clean Ru(0001) surface, RuO4 adsorbed on a full inhibitor layer of benzotriazole (bound by benzotriazole → C6H5N3*; 1.9 per nm²), 1.57 nm² supercell; r2SCAN+rVV10; shortest distance from the molecule's O to the surface's Ru 1.94 Å; height of the precursor's Ru above the undisturbed layer's top heavy atom -1.0 Å; net Bader charge of the adsorbed molecule -1.65 e